Calculated properties

compound  case  method  remark  log10 k_ads→TS (s⁻¹) at 25 °C, adsorbed state as reactant  log10 k_ads→TS (s⁻¹) at 250 °C, adsorbed state as reactant  log10 k_ads→TS (s⁻¹) at 600 °C, adsorbed state as reactant
Si(100)-(2×1), with one H on each dimer atom  etch step (*Si)2(*SiH)SiF + HF(g) + HF(g) → (*Si)(*SiH)SiF2 + *SiH + HF(g) (HF breaking the Si-Si back bond, with a second HF as the proton's relay), 1.18 nm² cell  transition-state theory on ωB97M-V//r2SCAN+rVV10  r2SCAN+rVV10 missed its lab check on barriers  -10.6  -0.8  4.3